First-principles data

Al2 Cu1 Ir1 Ni1 (P3m1, #156), at 3 GPa by PBEsol+DMFT => mass enhancement of the quasiparticles 1.081
Cu3 Fe1 Nb4 (P4/mmm, #123) by PBEsol+DMFT (remark: doubtful: differences from other cells or methods may come from unequal k-meshes, smearings or other settings) => mass enhancement of the quasiparticles 1.226